Calculated properties

Formula, System, Theory, Remark, Result
densified amorphous SiO2 network, "one He atom, saddle point at a single cell's diffusion bottleneck, in an Si8O8 ring, centered 1.93 Å from the closest atom of the guest-free glass, closest contact d(He–O) = 2.23 Å", r2SCAN+rVV10, the glass is a bond-switching model, "highest harmonic normal-mode frequency of the gas species with the glass network fixed 560 cm-1; ω_harm of the guest (2nd highest mode, fixed host) 220 cm-1"
borophosphosilicate glass with three B and two P to 14 Si (modelled as Si28B6P4O75), "one H2O molecule, at one cell's lowest site, centred 1.93 Å from the nearest atom of the undisturbed glass, closest contact H to O 1.44 Å, at rest", r2SCAN+rVV10, the glass is a bond-switching model, 7th highest harmonic frequency from the guest-only partial Hessian 600 cm-1; 8th highest harmonic frequency from the guest-only partial Hessian 420 cm-1; 9th highest harmonic frequency from the guest-only partial Hessian 380 cm-1
hydrogenated amorphous carbon (a-C:H) with 36% H (modelled as C96H54), "one HCl molecule, at one cell's lowest site, centred 2.36 Å from the nearest atom of the undisturbed glass, closest contact H to H 2.07 Å, at rest", r2SCAN+rVV10, "the glass is a bond-switching model; for the intact gas, which may also react with the glass", "highest harmonic normal-mode frequency of the gas species with the glass network fixed 2650 cm-1; ω_harm of the guest (2nd highest mode, fixed host) 490 cm-1; 3rd highest harmonic frequency from the guest-only partial Hessian 350 cm-1; 4th highest harmonic frequency from the guest-only partial Hessian 210 cm-1; 5th highest harmonic frequency from the guest-only partial Hessian 140 cm-1; 6th highest harmonic frequency from the guest-only partial Hessian 90 cm-1"
organosilicate glass (SiCOH) with CH2 as a quarter of its bridges (modelled as Si32C16O48H32), "one N2 molecule, at one cell's bottleneck, in a ring of 7 Si and 7 O atoms, centred 2.47 Å from the nearest atom of the undisturbed glass, closest contact N to O 2.69 Å, at the transition state", r2SCAN+rVV10, the glass is a bond-switching model, "highest harmonic normal-mode frequency of the gas species with the glass network fixed 2490 cm-1; ω_harm of the guest (2nd highest mode, fixed host) 240 cm-1; 3rd highest harmonic frequency from the guest-only partial Hessian 220 cm-1; 4th highest harmonic frequency from the guest-only partial Hessian 190 cm-1; 5th highest harmonic frequency from the guest-only partial Hessian 160 cm-1"
"phosphosilicate glass (P/Si molar ratio 0.125, simulated as Si32P4O74)", "one Ar atom, at rest in the lowest-energy site of one cell, centered 3.31 Å from the nearest atom of the pristine glass, shortest contact Ar–O 3.32 Å", r2SCAN+rVV10, the glass is a bond-switching model, "highest harmonic normal-mode frequency of the gas species with the glass network fixed 60 cm-1; ω_harm of the guest (2nd highest mode, fixed host) 30 cm-1; 3rd highest harmonic frequency from the guest-only partial Hessian 20 cm-1"
organosilicate glass (SiCOH) with one methyl group to each Si (modelled as Si22C22O33H66), "one CO2 molecule, at one cell's bottleneck, centred 0.97 Å from the nearest atom of the undisturbed glass, closest contact O to H 2.51 Å, at the transition state", r2SCAN+rVV10, the glass is a bond-switching model; a lower path may be missing, "highest harmonic normal-mode frequency of the gas species with the glass network fixed 2410 cm-1; ω_harm of the guest (2nd highest mode, fixed host) 1350 cm-1; 3rd highest harmonic frequency from the guest-only partial Hessian 640 cm-1; 4th highest harmonic frequency from the guest-only partial Hessian 630 cm-1; 5th highest harmonic frequency from the guest-only partial Hessian 120 cm-1; 6th highest harmonic frequency from the guest-only partial Hessian 100 cm-1"
"H-containing amorphous SiBCN (8 at.% H, simulated as Si28B24N54C8H10)", "one CO2 molecule, at one cell's bottleneck, in a ring of 7 Si, 4 B, 1 C and 10 N atoms, centred 2.17 Å from the nearest atom of the undisturbed glass, closest contact O to H 2.05 Å, at the transition state", r2SCAN+rVV10, "the glass is a bond-switching model; for the intact gas, which may also react with the glass", "highest harmonic normal-mode frequency of the gas species with the glass network fixed 2420 cm-1; ω_harm of the guest (2nd highest mode, fixed host) 1360 cm-1; 3rd highest harmonic frequency from the guest-only partial Hessian 620 cm-1; 4th highest harmonic frequency from the guest-only partial Hessian 570 cm-1; 5th highest harmonic frequency from the guest-only partial Hessian 330 cm-1; 6th highest harmonic frequency from the guest-only partial Hessian 180 cm-1"
hydrogen-free silicon oxycarbide glass with 9 atomic percent carbon (simulated as Si42C10O64), "one NH3 molecule, at rest in the lowest-energy site of one cell, centered 2.29 Å from the nearest atom of the pristine glass, shortest contact N–Si 1.96 Å", r2SCAN+rVV10, "the glass is a bond-switching model; for the intact gas, which may also react with the glass", 7th highest harmonic frequency from the guest-only partial Hessian 780 cm-1; 8th highest harmonic frequency from the guest-only partial Hessian 760 cm-1; 9th highest harmonic frequency from the guest-only partial Hessian 420 cm-1; 10th highest harmonic frequency from the guest-only partial Hessian 220 cm-1; 11th highest harmonic frequency from the guest-only partial Hessian 190 cm-1; 12th highest harmonic frequency from the guest-only partial Hessian 170 cm-1
methyl-terminated OSG (SiCOH) with Me/Si ≈ 0.67 (Si27C18O45H54 cell), "one CH4 molecule, solute at rest in its lowest-energy site in one amorphous cell, centred 3.05 Å from the nearest atom of the solute-free host, minimum solute–host separation r(H–H) = 2.53 Å", r2SCAN+rVV10, the glass is a bond-switching model, 13th highest harmonic frequency from the guest-only partial Hessian 130 cm-1
a-Si:H with 10 at.% H (H12Si108 model), "one H2O molecule, at one cell's bottleneck, in a ring of 10 Si atoms, centred 1.92 Å from the nearest atom of the undisturbed glass, closest contact O to Si 1.86 Å, at the transition state", r2SCAN+rVV10, "a learned potential made the glass; for the intact gas, which may also react with the glass; the gas is partly an ion, which semilocal DFT favours; a lower path may be missing", "highest harmonic normal-mode frequency of the gas species with the glass network fixed 2720 cm-1; ω_harm of the guest (2nd highest mode, fixed host) 2670 cm-1; 3rd highest harmonic frequency from the guest-only partial Hessian 1350 cm-1; 4th highest harmonic frequency from the guest-only partial Hessian 820 cm-1; 5th highest harmonic frequency from the guest-only partial Hessian 560 cm-1; 6th highest harmonic frequency from the guest-only partial Hessian 460 cm-1"